DFT-PBEsol run on AgCrTe₂ (112̄0) surface in R3̄m, 5.9 Å slab finished: magnetic moment per atom = 0.75 Bohr magnetons per atom
SCAN run on BaBiLiSSe₂ in Cmcm (remark: doubtful: it includes the strain energy of another functional's geometry) finished: enthalpy of formation = -1.34 eV/atom
DFT-r2SCAN run on Cr₂AlC (112̄0) surface in R3̄m, 4.2 Å slab finished: mean nearest-neighbour distance = 2.115 angstrom, slab thickness between the outermost nuclei = 2.887 angstrom, separation of the closest pair of atoms = 1.928 angstrom
r2SCAN+D3(BJ) run on KHO in P21/c, Na substituting for K, 1 in 24 finished: substitution energy = 0.30 eV
HSE03 run on Ru₄FeGa₅ (110) surface in P4/mmm, 8.4 Å slab finished: density of states within about 0.2 eV of the Fermi energy = 0.465 states/eV per atom, degree of spin polarisation around EF = -23.50 %, maximum local spin moment = 3.052 μB
DFT-HSE06 run on 6R-CaSi2 in R-3m finished: density of states within about 0.2 eV of the Fermi energy = 0.121 states/eV per atom
r2SCAN+D3(BJ)-ATM+SOC run on ordered In₀.₈Al₀.₂As₀.₂Sb₀.₈ in Imm2 (remark: doubtful: it includes the strain energy of another functional's geometry) finished: enthalpy of formation = -0.24 eV/atom
MACE-MPA-0+D3(BJ) (machine-learned potential) run on Sr₄BiTe₂Br (100) surface in I4/mmm, 6.6 Å slab finished: surface formation energy = 0.45 J/m^2
DFT-r2SCAN run on Sc₃ZnAl₂ (110) surface in P4/mmm, 7.0 Å slab (remark: doubtful: the cells may differ in a second way, such as a distortion that only some of them made, so their differences needn't come from the stated change) finished: vacuum work function = 3.98 eV
DFT-r2SCAN run on TlTaSe3 in Pnma finished: volume = 26.7 Å³/atom
DFT-HSE06 run on WIr₅Al₄ in P4/mmm (remark: doubtful: it includes the strain energy of another functional's geometry) finished: enthalpy of formation = -0.98 eV/atom
HSE12 run on Hf2NiZnN in P4/nmm, (100) surface, 11.9 Å film finished: density of states within about 0.2 eV of the Fermi energy = 0.320 states/eV per atom
DFT-PBEsol run on ordered Hf₁.₅Ti₀.₅N₂Se in Cm finished: enthalpy of formation = -1.63 eV/atom
DFT (LDA) run on Ca₂AuO₂Br (112̄0) surface in R3̄m, 9.4 Å slab finished: EA = 2.37 eV
HSE12s run on Tl₂SeI₄ in I4/mmm, neutral oxygen in an interstitial position (Oᵢ), 28 atoms/cell finished: calculated maximum bandgap in the neighbourhood of the Fermi energy = 1.754 eV, calculated energy of the lowest unoccupied state relative to the highest occupied state = 1.754 eV
r2SCAN+SOC run on TaWMo (110) surface in I4mm, 13.5 Å slab finished: density of states within about 0.2 eV of the Fermi energy = 0.589 states/eV per atom